Nb3Mn5Co3Zn (P3m1), -1.5% uniaxial strain along [0001]
functional: GGA-PBEsol
near-Fermi-level density of states (DOS, window half-width ≈ 0.4 eV): 1.171 states/eV per atom
electron spin polarization in an energy window around E_F: -2.88 %
maximum spin magnetic moment on a single atom: 0.626 μ_B
E_strain: 2.616 meV per atom
tension-positive uniaxial stress: -4.336 GPa